First-principles data

With r2SCAN+rVV10 with HSE06 band edges, we obtain for 1L-LaOBr/1L-ZrNBr an electron barrier from the lower sheet into the upper of 2.06 eV.

Calculations on Ca4P2O (110) with a ScPt3 (100) overlayer, fit 2 with r2SCAN+rVV10 (remark: this method failed a lab check: work of separation) yield a work of separation of 1.95 J/m².